Relaxed structures from a DFT study of interstitial B at the threading edge (a-type) dislocation in SiC (P63mc)

They can include metastable forms and reference structures, such as a clean host or a free molecule. Learned potentials proposed many of the starting structures, and made any amorphous part.

The defect in the perfect supercell (BC240Si240, charge +3), relaxed in r2SCAN:
481
Lattice="15.3883 -15.992 0 15.3883 15.992 0 0 0 10.0766" pbc="T T T"
Si 13.81 -13.27 0.036
Si 12.297 -10.639 0.009
Si 15.383 -10.638 0.004
Si 7.696 -7.997 0
Si 10.77 -7.988 0.002
Si 13.848 -7.986 0.002
Si 12.313 -5.327 -0.001
Si 15.389 -5.326 -0.001
Si 16.926 -2.664 -0.001
Si 19.999 -2.666 0
Si 23.07 -2.669 0.002
Si 26.136 -2.673 0.004
Si 3.118 -0.052 0.011
Si 18.461 0 0
Si 21.531 -0.001 0.003
Si 24.593 0 0.009
Si 27.629 0.005 0.036
Si 19.998 2.665 0.001
Si 23.069 2.668 0.005
Si 26.136 2.678 0.015
Si 21.539 5.331 0.001
Si 24.613 5.337 0.005
Si 16.993 13.319 0.011
Si 30.59 0.108 0.233
C 16.917 -13.352 1.871
C 13.843 -13.319 1.918
C 12.307 -10.657 1.897
C 15.384 -10.662 1.889
C 18.466 -10.666 1.881
C 7.694 -7.997 1.888
C 10.771 -7.994 1.89
C 13.848 -7.996 1.889
C 16.927 -7.997 1.886
C 20.005 -7.999 1.885
C 6.158 -5.333 1.883
C 9.235 -5.331 1.886
C 12.311 -5.33 1.888
C 15.389 -5.331 1.888
C 18.466 -5.332 1.887
C 21.543 -5.332 1.887
C 24.621 -5.33 1.886
C 4.624 -2.669 1.878
C 7.699 -2.666 1.883
C 10.774 -2.665 1.885
C 13.85 -2.665 1.887
C 16.927 -2.666 1.888
C 20.003 -2.666 1.888
C 23.08 -2.665 1.889
C 26.158 -2.661 1.889
C 3.072 -0.004 1.882
C 6.158 0 1.879
C 9.235 0.001 1.883
C 12.312 0.001 1.885
C 15.388 0 1.887
C 18.464 0 1.888
C 21.54 0 1.891
C 24.614 0.001 1.897
C 27.688 0.001 1.918
C 4.617 2.664 1.881
C 7.695 2.666 1.883
C 10.773 2.666 1.884
C 13.849 2.666 1.886
C 16.926 2.666 1.887
C 20.002 2.666 1.889
C 23.078 2.666 1.893
C 26.154 2.668 1.9
C 6.156 5.33 1.883
C 9.234 5.332 1.884
C 12.311 5.332 1.884
C 15.388 5.331 1.885
C 18.465 5.331 1.886
C 21.541 5.331 1.889
C 24.618 5.332 1.893
C 7.695 7.996 1.885
C 10.774 7.998 1.883
C 13.85 7.997 1.883
C 16.927 7.996 1.884
C 20.004 7.996 1.885
C 12.314 10.664 1.88
C 15.39 10.663 1.881
C 18.467 10.661 1.88
C 13.866 13.348 1.871
C 16.928 13.334 1.882
C 30.767 0.005 2.002
Si 13.84 -11.527 2.536
Si 16.928 -11.532 2.504
Si 9.232 -8.881 2.522
Si 12.307 -8.874 2.524
Si 15.387 -8.872 2.52
Si 18.466 -8.876 2.515
Si 21.545 -8.882 2.516
Si 7.701 -6.222 2.518
Si 10.775 -6.216 2.52
Si 13.85 -6.213 2.52
Si 16.927 -6.213 2.519
Si 20.003 -6.217 2.517
Si 23.078 -6.221 2.517
Si 6.173 -3.562 2.514
Si 9.242 -3.555 2.517
Si 12.315 -3.552 2.518
Si 15.389 -3.551 2.519
Si 18.463 -3.552 2.519
Si 21.536 -3.555 2.52
Si 24.609 -3.559 2.52
Si 1.565 -0.903 2.538
Si 4.641 -0.899 2.508
Si 7.708 -0.892 2.514
Si 10.778 -0.889 2.516
Si 13.851 -0.888 2.518
Si 16.925 -0.888 2.519
Si 19.998 -0.889 2.521
Si 23.069 -0.89 2.525
Si 26.135 -0.891 2.535
Si 3.093 1.781 2.507
Si 6.168 1.778 2.513
Si 9.24 1.777 2.515
Si 12.314 1.776 2.517
Si 15.388 1.776 2.518
Si 18.462 1.776 2.52
Si 21.535 1.777 2.523
Si 24.607 1.78 2.529
Si 27.678 1.789 2.542
Si 4.624 4.448 2.513
Si 7.7 4.444 2.515
Si 10.775 4.441 2.516
Si 13.85 4.44 2.517
Si 16.926 4.439 2.518
Si 20.002 4.441 2.52
Si 23.076 4.444 2.523
Si 26.151 4.451 2.528
Si 9.233 7.107 2.515
Si 12.31 7.104 2.515
Si 15.389 7.102 2.516
Si 18.467 7.102 2.517
Si 21.545 7.105 2.519
Si 10.766 9.768 2.515
Si 13.848 9.764 2.513
Si 16.932 9.763 2.513
Si 20.014 9.765 2.514
Si 12.295 12.429 2.504
Si 15.392 12.424 2.508
Si 18.488 12.423 2.508
Si 15.376 -14.175 2.569
Si 29.197 -0.898 2.569
C 13.849 -11.552 4.429
C 16.927 -11.545 4.398
C 9.234 -8.885 4.416
C 12.311 -8.885 4.418
C 15.388 -8.884 4.414
C 18.466 -8.883 4.409
C 21.544 -8.884 4.41
C 7.697 -6.221 4.411
C 10.774 -6.22 4.414
C 13.85 -6.219 4.414
C 16.927 -6.22 4.413
C 20.005 -6.219 4.412
C 23.082 -6.219 4.411
C 6.162 -3.557 4.407
C 9.237 -3.555 4.41
C 12.313 -3.554 4.412
C 15.389 -3.554 4.413
C 18.465 -3.555 4.413
C 21.543 -3.554 4.414
C 24.62 -3.553 4.413
C 1.554 -0.897 4.434
C 4.629 -0.893 4.399
C 7.7 -0.89 4.407
C 10.774 -0.889 4.41
C 13.85 -0.889 4.412
C 16.927 -0.889 4.413
C 20.004 -0.889 4.415
C 23.081 -0.889 4.418
C 26.161 -0.887 4.428
C 3.081 1.778 4.402
C 6.159 1.776 4.407
C 9.235 1.777 4.409
C 12.312 1.777 4.411
C 15.388 1.776 4.412
C 18.465 1.776 4.414
C 21.542 1.776 4.417
C 24.619 1.777 4.422
C 27.698 1.777 4.433
C 4.618 4.443 4.407
C 7.696 4.443 4.409
C 10.773 4.442 4.41
C 13.85 4.442 4.411
C 16.927 4.442 4.412
C 20.004 4.442 4.414
C 23.081 4.442 4.417
C 26.159 4.442 4.422
C 9.233 7.108 4.409
C 12.311 7.108 4.409
C 15.389 7.107 4.41
C 18.467 7.107 4.411
C 21.545 7.106 4.413
C 10.771 9.773 4.409
C 13.849 9.772 4.407
C 16.929 9.771 4.407
C 20.009 9.77 4.408
C 12.306 12.437 4.397
C 15.389 12.436 4.402
C 18.477 12.431 4.399
C 15.392 -14.219 4.464
C 29.243 -0.89 4.464
Si 16.946 -13.299 5.01
Si 12.301 -10.653 5.045
Si 15.386 -10.649 5.036
Si 18.476 -10.65 5.027
Si 7.694 -7.997 5.037
Si 10.769 -7.992 5.04
Si 13.847 -7.989 5.039
Si 16.928 -7.989 5.036
Si 20.008 -7.991 5.034
Si 6.163 -5.337 5.033
Si 9.237 -5.331 5.036
Si 12.312 -5.328 5.038
Si 15.389 -5.327 5.038
Si 18.466 -5.328 5.037
Si 21.542 -5.33 5.037
Si 24.617 -5.334 5.035
Si 4.634 -2.675 5.023
Si 7.706 -2.668 5.032
Si 10.778 -2.665 5.035
Si 13.852 -2.664 5.037
Si 16.926 -2.664 5.037
Si 20.001 -2.665 5.038
Si 23.074 -2.666 5.039
Si 26.148 -2.669 5.036
Si 0.022 -0.013 5.018
Si 3.116 0.002 5.006
Si 6.176 0.002 5.027
Si 9.244 0.001 5.033
Si 12.315 0 5.035
Si 15.389 0 5.037
Si 18.462 0 5.038
Si 21.536 0.001 5.04
Si 24.607 0.003 5.045
Si 4.635 2.675 5.026
Si 7.706 2.669 5.032
Si 10.778 2.665 5.034
Si 13.851 2.663 5.035
Si 16.926 2.663 5.037
Si 20 2.664 5.039
Si 23.072 2.668 5.043
Si 26.144 2.673 5.048
Si 6.165 5.336 5.032
Si 9.238 5.331 5.034
Si 12.313 5.327 5.034
Si 15.389 5.325 5.035
Si 18.464 5.326 5.036
Si 21.54 5.329 5.039
Si 24.614 5.335 5.042
Si 7.696 7.997 5.034
Si 10.772 7.991 5.033
Si 13.849 7.985 5.032
Si 16.928 7.985 5.033
Si 20.007 7.988 5.035
Si 12.306 10.647 5.027
Si 15.389 10.641 5.026
Si 18.474 10.644 5.028
Si 13.835 13.296 5.01
Si 16.945 13.293 5.006
Si 13.832 -13.317 5.055
Si 27.681 0.01 5.055
C 13.854 -13.333 6.948
C 16.937 -13.269 6.903
C 12.311 -10.662 6.933
C 15.388 -10.657 6.926
C 18.469 -10.65 6.919
C 7.695 -7.997 6.926
C 10.773 -7.996 6.928
C 13.849 -7.995 6.927
C 16.927 -7.995 6.925
C 20.006 -7.993 6.923
C 6.16 -5.332 6.921
C 9.236 -5.332 6.924
C 12.312 -5.331 6.926
C 15.389 -5.331 6.926
C 18.466 -5.331 6.925
C 21.543 -5.33 6.925
C 24.619 -5.331 6.924
C 4.623 -2.669 6.913
C 7.699 -2.668 6.92
C 10.775 -2.666 6.923
C 13.851 -2.666 6.925
C 16.927 -2.666 6.926
C 20.004 -2.666 6.926
C 23.08 -2.666 6.927
C 26.155 -2.667 6.926
C 3.119 0.002 6.9
C 6.169 -0.002 6.918
C 9.239 -0.001 6.922
C 12.313 0 6.924
C 15.389 0 6.925
C 18.465 0 6.926
C 21.542 0 6.929
C 24.621 0 6.933
C 27.706 -0.001 6.948
C 4.623 2.669 6.919
C 7.698 2.666 6.921
C 10.774 2.665 6.923
C 13.85 2.665 6.924
C 16.927 2.665 6.925
C 20.003 2.665 6.927
C 23.08 2.665 6.931
C 26.158 2.666 6.939
C 6.157 5.333 6.921
C 9.234 5.331 6.922
C 12.311 5.33 6.923
C 15.388 5.33 6.923
C 18.466 5.33 6.925
C 21.543 5.33 6.927
C 24.62 5.331 6.931
C 7.694 7.997 6.923
C 10.77 7.994 6.922
C 13.849 7.994 6.921
C 16.928 7.994 6.922
C 20.008 7.993 6.923
C 12.303 10.654 6.919
C 15.388 10.655 6.919
C 18.475 10.652 6.919
C 13.805 13.29 6.903
C 16.946 13.29 6.9
C 0.061 -0.035 7.064
Si 1.69 1.004 7.424
Si 15.364 14.027 7.424
Si 18.5 -12.403 7.548
Si 3.106 -1.793 7.541
Si 6.175 -1.78 7.55
Si 4.663 0.899 7.547
Si 13.836 11.503 7.548
Si 16.941 11.505 7.547
Si 12.289 -12.423 7.573
Si 15.376 -12.409 7.558
Si 10.764 -9.766 7.563
Si 13.844 -9.76 7.56
Si 16.929 -9.759 7.556
Si 20.015 -9.761 7.552
Si 9.233 -7.107 7.558
Si 12.309 -7.102 7.559
Si 15.388 -7.101 7.558
Si 18.467 -7.102 7.556
Si 21.545 -7.105 7.555
Si 4.629 -4.456 7.55
Si 26.15 -4.45 7.555
Si 7.702 -4.446 7.554
Si 10.776 -4.441 7.556
Si 13.851 -4.439 7.557
Si 16.927 -4.439 7.557
Si 20.002 -4.441 7.557
Si 23.077 -4.443 7.557
Si 9.243 -1.777 7.554
Si 12.315 -1.776 7.556
Si 15.389 -1.776 7.557
Si 18.463 -1.776 7.558
Si 21.536 -1.777 7.559
Si 24.606 -1.778 7.559
Si 27.667 -1.781 7.558
Si 7.713 0.891 7.551
Si 10.78 0.889 7.554
Si 13.852 0.888 7.556
Si 16.926 0.888 7.557
Si 19.999 0.889 7.559
Si 23.07 0.891 7.563
Si 26.135 0.898 7.573
Si 29.175 0.924 7.613
Si 6.172 3.562 7.552
Si 9.241 3.555 7.553
Si 12.314 3.552 7.555
Si 15.388 3.551 7.556
Si 18.463 3.551 7.558
Si 21.536 3.554 7.56
Si 24.607 3.56 7.565
Si 7.7 6.222 7.554
Si 10.774 6.216 7.554
Si 13.85 6.212 7.554
Si 16.927 6.211 7.555
Si 20.003 6.214 7.557
Si 23.078 6.22 7.56
Si 9.231 8.882 7.554
Si 12.307 8.87 7.551
Si 15.389 8.866 7.552
Si 18.471 8.868 7.552
Si 21.547 8.879 7.555
B 0.573 -0.331 8.558
C 18.45 -12.464 9.442
C 20 -9.782 9.446
C 21.542 -7.111 9.449
C 4.623 -4.449 9.444
C 7.697 -4.443 9.448
C 26.161 -4.439 9.45
C 3.108 -1.794 9.44
C 6.165 -1.778 9.443
C 9.238 -1.776 9.448
C 12.313 -1.776 9.45
C 1.462 0.757 9.366
C 4.597 0.885 9.443
C 7.69 0.89 9.445
C 10.771 0.89 9.448
C 13.849 0.89 9.45
C 6.15 3.55 9.446
C 9.232 3.555 9.447
C 12.31 3.556 9.449
C 15.387 3.555 9.45
C 7.693 6.218 9.448
C 10.773 6.223 9.448
C 13.85 6.222 9.448
C 16.926 6.222 9.449
C 9.233 8.885 9.449
C 12.316 8.894 9.446
C 15.388 8.892 9.446
C 18.463 8.889 9.446
C 21.544 8.882 9.449
C 13.864 11.577 9.442
C 16.92 11.569 9.443
C 15.463 14.347 9.366
C 12.291 -12.423 9.466
C 15.371 -12.445 9.451
C 10.765 -9.767 9.457
C 13.846 -9.774 9.454
C 16.924 -9.776 9.45
C 9.232 -7.106 9.452
C 12.31 -7.107 9.453
C 15.388 -7.108 9.452
C 18.465 -7.11 9.45
C 10.774 -4.442 9.45
C 13.85 -4.442 9.451
C 16.927 -4.443 9.451
C 20.004 -4.443 9.451
C 23.081 -4.443 9.451
C 15.389 -1.777 9.451
C 18.465 -1.777 9.452
C 21.542 -1.777 9.453
C 24.619 -1.774 9.454
C 27.696 -1.759 9.451
C 16.925 0.889 9.451
C 20.001 0.889 9.453
C 23.073 0.89 9.457
C 26.136 0.896 9.466
C 29.168 0.928 9.513
C 18.463 3.555 9.451
C 21.539 3.555 9.454
C 24.613 3.558 9.459
C 20.002 6.221 9.451
C 23.079 6.22 9.454
Si 16.901 -13.287 10.065
Si 18.462 -10.653 10.074
Si 16.927 -7.987 10.075
Si 20.002 -7.995 10.074
Si 6.168 -5.34 10.072
Si 9.239 -5.33 10.075
Si 18.464 -5.328 10.075
Si 21.538 -5.332 10.075
Si 24.612 -5.335 10.075
Si 4.657 -2.687 10.07
Si 7.712 -2.67 10.072
Si 10.78 -2.665 10.074
Si 13.852 -2.663 10.075
Si 6.17 -0.008 10.072
Si 9.24 -0.001 10.072
Si 12.314 0 10.074
Si 15.388 0 10.075
Si 4.624 2.666 10.075
Si 7.7 2.667 10.072
Si 10.775 2.666 10.073
Si 13.85 2.665 10.074
Si 16.925 2.664 10.075
Si 6.158 5.332 10.072
Si 9.235 5.332 10.072
Si 12.311 5.329 10.073
Si 15.388 5.328 10.074
Si 18.464 5.328 10.075
Si 7.692 7.995 10.073
Si 10.77 7.996 10.073
Si 13.849 7.992 10.072
Si 16.928 7.991 10.073
Si 20.008 7.993 10.074
Si 12.302 10.66 10.074
Si 15.391 10.655 10.075
Si 18.48 10.655 10.072
Si 13.802 13.33 10.065

The defect in the perfect supercell (BC240Si240, net moment 1 μB), relaxed in r2SCAN:
481
Lattice="15.3883 -15.992 0 15.3883 15.992 0 0 0 10.0766" pbc="T T T"
Si 10.765 -7.992 -0.001
Si 6.15 -5.336 0.006
Si 9.226 -5.33 0.001
Si 24.627 -5.329 0
Si 4.609 -2.668 0.003
Si 13.845 -2.667 -0.001
Si 16.926 -2.668 -0.001
Si 20.007 -2.667 -0.001
Si 12.306 -0.005 -0.001
Si 15.386 -0.007 0
Si 18.465 -0.007 0.001
Si 21.544 -0.005 -0.001
Si 13.847 2.656 0.002
Si 16.925 2.654 0.003
Si 20.004 2.656 0.002
Si 23.081 2.661 0
Si 12.309 5.321 0.003
Si 15.386 5.315 0.006
Si 18.465 5.315 0.006
Si 21.542 5.321 0.003
Si 24.616 5.331 0
Si 10.774 7.994 0.002
Si 13.847 7.98 0.008
Si 16.926 7.975 0.013
Si 20.005 7.979 0.009
Si 23.078 7.993 0.003
Si 15.382 10.637 0.028
Si 18.47 10.637 0.031
Si 12.316 10.658 0.005
Si 13.858 13.327 0
Si 16.925 13.328 0.012
C 15.358 -15.957 1.829
C 3.119 0.042 1.817
C 13.837 -13.303 1.877
C 16.925 -13.312 1.882
C 12.3 -10.647 1.883
C 15.383 -10.648 1.882
C 18.467 -10.648 1.881
C 10.764 -7.99 1.887
C 13.844 -7.988 1.886
C 16.926 -7.988 1.884
C 20.007 -7.988 1.885
C 6.15 -5.336 1.896
C 9.226 -5.33 1.889
C 12.305 -5.328 1.887
C 15.385 -5.327 1.886
C 18.466 -5.327 1.886
C 21.547 -5.328 1.887
C 24.627 -5.329 1.889
C 4.607 -2.669 1.896
C 7.686 -2.666 1.887
C 10.765 -2.666 1.887
C 13.845 -2.666 1.888
C 16.926 -2.667 1.888
C 20.006 -2.666 1.888
C 23.087 -2.666 1.888
C 26.167 -2.665 1.888
C 6.154 0.007 1.878
C 9.229 -0.001 1.884
C 12.306 -0.004 1.888
C 15.385 -0.006 1.889
C 18.465 -0.006 1.889
C 21.544 -0.004 1.888
C 24.621 0 1.885
C 27.694 0.009 1.877
C 4.628 2.689 1.87
C 7.696 2.67 1.882
C 10.77 2.661 1.887
C 13.847 2.656 1.89
C 16.925 2.655 1.891
C 20.004 2.657 1.89
C 23.081 2.661 1.888
C 26.154 2.671 1.884
C 6.163 5.345 1.881
C 9.235 5.332 1.887
C 12.309 5.321 1.89
C 15.386 5.316 1.894
C 18.465 5.316 1.894
C 21.542 5.321 1.891
C 24.616 5.332 1.888
C 7.699 8.002 1.886
C 10.774 7.993 1.891
C 13.848 7.98 1.895
C 16.926 7.977 1.9
C 20.004 7.981 1.897
C 23.077 7.993 1.892
C 15.387 10.643 1.907
C 18.466 10.646 1.911
C 12.315 10.657 1.895
C 13.859 13.325 1.896
C 16.928 13.36 1.931
Si 1.551 -0.778 2.386
Si 15.372 -14.185 2.511
Si 13.839 -11.529 2.513
Si 16.925 -11.531 2.512
Si 9.229 -8.884 2.52
Si 12.303 -8.873 2.517
Si 15.385 -8.872 2.515
Si 18.466 -8.872 2.515
Si 21.548 -8.873 2.516
Si 7.691 -6.222 2.523
Si 10.766 -6.215 2.519
Si 13.845 -6.213 2.518
Si 16.926 -6.213 2.517
Si 20.007 -6.213 2.517
Si 23.087 -6.214 2.519
Si 6.149 -3.557 2.523
Si 9.226 -3.553 2.519
Si 12.305 -3.552 2.518
Si 15.385 -3.552 2.518
Si 18.466 -3.552 2.518
Si 21.547 -3.552 2.519
Si 24.627 -3.552 2.519
Si 4.613 -0.882 2.497
Si 7.689 -0.887 2.512
Si 10.767 -0.89 2.517
Si 13.846 -0.891 2.519
Si 16.925 -0.892 2.52
Si 20.005 -0.891 2.52
Si 23.084 -0.89 2.518
Si 26.161 -0.886 2.515
Si 29.235 -0.877 2.497
Si 3.092 1.812 2.503
Si 6.155 1.787 2.509
Si 9.23 1.776 2.516
Si 12.307 1.771 2.52
Si 15.386 1.769 2.521
Si 18.465 1.769 2.522
Si 21.544 1.771 2.52
Si 24.62 1.776 2.517
Si 27.694 1.788 2.512
Si 7.695 4.448 2.515
Si 10.769 4.436 2.52
Si 13.846 4.431 2.523
Si 16.925 4.429 2.525
Si 20.005 4.431 2.524
Si 23.082 4.437 2.521
Si 26.155 4.448 2.517
Si 4.624 4.464 2.51
Si 9.234 7.109 2.519
Si 12.307 7.095 2.524
Si 15.385 7.09 2.528
Si 18.466 7.09 2.529
Si 21.544 7.095 2.525
Si 10.774 9.771 2.523
Si 13.844 9.754 2.532
Si 16.926 9.751 2.535
Si 20.008 9.754 2.533
Si 12.317 12.437 2.525
Si 15.391 12.421 2.537
Si 18.461 12.426 2.541
C 1.576 -0.241 4.134
C 15.328 -14.101 4.409
C 13.826 -11.498 4.407
C 16.924 -11.511 4.405
C 9.23 -8.883 4.415
C 12.299 -8.862 4.412
C 15.384 -8.863 4.41
C 18.467 -8.864 4.409
C 21.552 -8.863 4.41
C 7.693 -6.223 4.418
C 10.765 -6.211 4.414
C 13.845 -6.209 4.412
C 16.926 -6.208 4.411
C 20.007 -6.209 4.412
C 23.087 -6.211 4.413
C 6.148 -3.559 4.418
C 9.225 -3.553 4.414
C 12.305 -3.551 4.413
C 15.385 -3.55 4.413
C 18.466 -3.55 4.413
C 21.547 -3.551 4.413
C 24.627 -3.552 4.414
C 4.595 -0.887 4.396
C 7.686 -0.89 4.407
C 10.765 -0.89 4.412
C 13.845 -0.891 4.414
C 16.925 -0.891 4.414
C 20.004 -0.891 4.414
C 23.082 -0.89 4.412
C 26.155 -0.888 4.409
C 29.223 -0.871 4.387
C 6.158 1.787 4.406
C 9.231 1.774 4.41
C 12.306 1.77 4.414
C 15.385 1.769 4.416
C 18.465 1.769 4.416
C 21.543 1.771 4.415
C 24.618 1.775 4.412
C 27.687 1.793 4.408
C 3.133 1.899 4.403
C 7.695 4.448 4.41
C 10.766 4.432 4.414
C 13.845 4.428 4.418
C 16.925 4.427 4.419
C 20.006 4.428 4.418
C 23.084 4.433 4.415
C 4.636 4.493 4.404
C 26.154 4.451 4.412
C 9.233 7.108 4.414
C 12.298 7.082 4.418
C 15.383 7.082 4.423
C 18.47 7.081 4.423
C 21.552 7.083 4.419
C 13.82 9.712 4.425
C 16.928 9.726 4.432
C 20.031 9.716 4.426
C 10.772 9.77 4.417
C 15.333 12.291 4.423
C 18.519 12.315 4.432
C 12.321 12.437 4.418
B 16.605 14.587 4.815
Si 15.297 -15.866 5.041
Si 13.808 -13.259 5.035
Si 16.922 -13.281 5.022
Si 12.294 -10.633 5.035
Si 15.38 -10.636 5.031
Si 18.469 -10.636 5.03
Si 10.763 -7.985 5.038
Si 13.843 -7.983 5.035
Si 16.925 -7.982 5.034
Si 20.008 -7.983 5.034
Si 23.088 -7.985 5.037
Si 6.155 -5.342 5.044
Si 9.228 -5.329 5.039
Si 12.305 -5.326 5.037
Si 15.385 -5.325 5.036
Si 18.466 -5.325 5.036
Si 21.547 -5.325 5.037
Si 24.625 -5.328 5.039
Si 4.603 -2.677 5.043
Si 7.686 -2.667 5.037
Si 10.765 -2.665 5.037
Si 13.845 -2.665 5.037
Si 16.926 -2.666 5.037
Si 20.006 -2.665 5.037
Si 23.087 -2.665 5.037
Si 26.168 -2.665 5.037
Si 6.152 0.003 5.025
Si 9.227 -0.002 5.034
Si 12.306 -0.005 5.037
Si 15.385 -0.006 5.039
Si 18.465 -0.006 5.039
Si 21.544 -0.005 5.038
Si 24.619 -0.001 5.035
Si 27.685 0.011 5.025
Si 3.152 0.14 5.005
Si 4.651 2.734 5.032
Si 7.698 2.669 5.032
Si 10.768 2.658 5.037
Si 13.846 2.654 5.04
Si 16.925 2.653 5.041
Si 20.004 2.654 5.04
Si 23.081 2.659 5.038
Si 26.151 2.673 5.034
Si 9.234 5.331 5.037
Si 12.304 5.313 5.041
Si 15.385 5.309 5.044
Si 18.466 5.309 5.045
Si 21.547 5.313 5.042
Si 24.616 5.332 5.038
Si 6.168 5.358 5.033
Si 10.771 7.991 5.04
Si 13.834 7.954 5.048
Si 20.017 7.955 5.048
Si 23.081 7.99 5.041
Si 12.311 10.654 5.043
Si 13.875 13.327 5.039
Si 16.927 7.956 5.051
Si 15.352 10.559 5.056
Si 18.5 10.566 5.058
Si 16.934 12.877 5.211
C 15.383 -15.96 6.93
C 13.834 -13.301 6.921
C 16.926 -13.304 6.911
C 12.3 -10.647 6.924
C 15.383 -10.646 6.92
C 18.467 -10.647 6.919
C 10.764 -7.989 6.926
C 13.844 -7.987 6.924
C 16.926 -7.987 6.923
C 20.007 -7.988 6.923
C 6.151 -5.339 6.933
C 9.226 -5.33 6.928
C 12.305 -5.327 6.926
C 15.385 -5.327 6.925
C 18.466 -5.327 6.925
C 21.547 -5.327 6.926
C 24.627 -5.329 6.928
C 4.613 -2.676 6.928
C 7.687 -2.667 6.926
C 10.765 -2.666 6.926
C 13.845 -2.667 6.926
C 16.926 -2.667 6.926
C 20.006 -2.667 6.926
C 23.087 -2.666 6.926
C 26.168 -2.665 6.926
C 3.063 0 6.892
C 6.151 -0.002 6.912
C 9.227 -0.003 6.923
C 12.306 -0.005 6.926
C 15.385 -0.006 6.927
C 18.465 -0.006 6.927
C 21.544 -0.005 6.926
C 24.622 -0.001 6.924
C 27.699 0.005 6.916
C 4.623 2.684 6.917
C 7.694 2.668 6.921
C 10.769 2.659 6.925
C 13.846 2.655 6.928
C 16.925 2.653 6.93
C 20.004 2.655 6.929
C 23.081 2.66 6.926
C 26.154 2.67 6.923
C 6.16 5.342 6.922
C 9.234 5.33 6.925
C 12.307 5.318 6.93
C 15.385 5.313 6.933
C 18.465 5.312 6.933
C 21.544 5.318 6.93
C 24.616 5.331 6.927
C 7.699 8.002 6.926
C 10.774 7.992 6.929
C 13.844 7.972 6.936
C 16.926 7.968 6.941
C 20.008 7.97 6.937
C 23.079 7.991 6.93
C 12.316 10.656 6.932
C 13.861 13.323 6.923
C 15.387 10.62 6.952
C 18.47 10.617 6.952
C 16.942 13.213 7.054
Si 15.382 -12.424 7.548
Si 18.467 -12.423 7.546
Si 1.533 0.914 7.538
Si 4.618 0.899 7.533
Si 7.691 0.89 7.55
Si 15.401 14.209 7.535
Si 12.298 -12.423 7.556
Si 10.763 -9.765 7.557
Si 13.843 -9.763 7.554
Si 16.925 -9.763 7.552
Si 20.008 -9.763 7.553
Si 9.226 -7.106 7.559
Si 12.304 -7.103 7.557
Si 15.385 -7.103 7.555
Si 18.466 -7.103 7.555
Si 21.547 -7.103 7.556
Si 4.611 -4.458 7.568
Si 7.688 -4.444 7.56
Si 10.766 -4.442 7.558
Si 13.845 -4.442 7.557
Si 16.926 -4.442 7.556
Si 20.007 -4.442 7.557
Si 23.087 -4.441 7.558
Si 26.167 -4.442 7.559
Si 3.077 -1.797 7.554
Si 6.149 -1.779 7.554
Si 9.227 -1.779 7.556
Si 12.305 -1.78 7.557
Si 15.386 -1.781 7.558
Si 18.466 -1.781 7.558
Si 21.547 -1.78 7.557
Si 24.627 -1.778 7.556
Si 27.709 -1.774 7.553
Si 10.767 0.884 7.556
Si 13.846 0.88 7.559
Si 16.925 0.879 7.56
Si 20.005 0.88 7.559
Si 23.083 0.884 7.557
Si 26.158 0.892 7.551
Si 29.224 0.914 7.552
Si 12.307 3.543 7.56
Si 15.386 3.539 7.562
Si 18.465 3.538 7.562
Si 21.543 3.543 7.56
Si 6.161 3.565 7.554
Si 9.233 3.553 7.555
Si 24.616 3.554 7.557
Si 7.699 6.225 7.556
Si 10.773 6.215 7.559
Si 13.846 6.199 7.565
Si 16.926 6.195 7.567
Si 20.006 6.198 7.566
Si 23.078 6.214 7.56
Si 15.383 8.849 7.576
Si 18.47 8.848 7.577
Si 9.238 8.886 7.559
Si 12.313 8.877 7.563
Si 21.54 8.874 7.564
Si 13.857 11.54 7.565
Si 16.931 11.47 7.647
C 12.299 -12.425 9.448
C 15.384 -12.428 9.444
C 18.466 -12.427 9.442
C 13.843 -9.766 9.448
C 16.925 -9.765 9.447
C 20.007 -9.766 9.447
C 15.385 -7.104 9.45
C 18.466 -7.104 9.449
C 3.077 -1.771 9.45
C 1.54 0.902 9.429
C 4.628 0.905 9.418
C 7.694 0.891 9.445
C 26.155 0.893 9.446
C 29.22 0.908 9.434
C 6.162 3.565 9.445
C 9.235 3.554 9.449
C 7.7 6.225 9.45
C 15.391 14.221 9.444
C 10.762 -9.766 9.451
C 9.225 -7.106 9.454
C 12.304 -7.104 9.451
C 21.547 -7.104 9.45
C 4.608 -4.449 9.463
C 7.686 -4.444 9.455
C 10.765 -4.442 9.452
C 13.845 -4.443 9.451
C 16.926 -4.443 9.451
C 20.007 -4.443 9.451
C 23.087 -4.442 9.452
C 26.167 -4.443 9.454
C 6.148 -1.777 9.451
C 9.226 -1.778 9.451
C 12.306 -1.78 9.452
C 15.386 -1.782 9.452
C 18.466 -1.782 9.452
C 21.546 -1.78 9.452
C 24.626 -1.778 9.451
C 27.706 -1.774 9.45
C 10.768 0.884 9.45
C 13.846 0.881 9.453
C 16.925 0.879 9.454
C 20.004 0.881 9.453
C 23.081 0.885 9.451
C 12.309 3.545 9.454
C 15.386 3.541 9.456
C 18.464 3.541 9.456
C 21.541 3.545 9.454
C 24.615 3.555 9.451
C 10.774 6.216 9.454
C 13.848 6.204 9.459
C 16.925 6.201 9.461
C 20.003 6.204 9.459
C 23.076 6.216 9.455
C 9.239 8.886 9.453
C 12.315 8.879 9.458
C 15.387 8.863 9.468
C 18.465 8.863 9.469
C 21.537 8.878 9.459
C 13.858 11.545 9.461
C 16.927 11.516 9.52
Si 15.372 -15.973 10.035
Si 3.095 0.022 10.03
Si 13.84 -13.311 10.067
Si 16.925 -13.316 10.066
Si 12.302 -10.651 10.073
Si 15.384 -10.652 10.07
Si 18.466 -10.652 10.069
Si 13.845 -7.99 10.074
Si 16.926 -7.99 10.072
Si 20.007 -7.99 10.073
Si 12.305 -5.329 10.075
Si 15.386 -5.329 10.074
Si 18.466 -5.329 10.074
Si 21.547 -5.329 10.075
Si 7.687 -2.666 10.075
Si 10.766 -2.667 10.075
Si 23.087 -2.666 10.075
Si 26.167 -2.664 10.075
Si 6.154 0.006 10.064
Si 9.229 -0.001 10.072
Si 24.621 0 10.073
Si 27.694 0.008 10.068
Si 4.622 2.68 10.059
Si 7.695 2.669 10.071
Si 10.77 2.661 10.075
Si 26.155 2.67 10.072
Si 6.16 5.341 10.071
Si 9.235 5.331 10.075
Si 7.699 8.001 10.075
